Computed values

Tl3Ce2NpS6 (C2/m, monoclinic); r²SCAN+rVV10; on-site magnetic moment m_Ce 1.01 Bohr magnetons; on-site magnetic moment m_Np 3.59 Bohr magnetons
Mn2CrSi (Fm-3m); r²SCAN; on-site magnetic moment m_Mn 3.52 Bohr magnetons; on-site magnetic moment m_Cr -3.03 Bohr magnetons
Pb2EuS3 (P-3m1, trigonal); r²SCAN+rVV10; on-site magnetic moment m_Eu 6.79 Bohr magnetons
SrVO(PO4) (C2/c); r²SCAN+U; on-site magnetic moment m_V 1.49 Bohr magnetons
V2O2(CN2) (P-3m1, trigonal); r²SCAN; on-site magnetic moment m_V 1.55 Bohr magnetons
Fe2MnAl (P4/mmm, tetragonal); r²SCAN; on-site magnetic moment m_Mn 3.57 Bohr magnetons
Ba5MgAu2 (I4/mcm, tetragonal); r²SCAN; on-site magnetic moment m_Mg -0.17 Bohr magnetons
CrPt6Al (P4/mmm, tetragonal); r²SCAN; on-site magnetic moment m_Cr 3.17 Bohr magnetons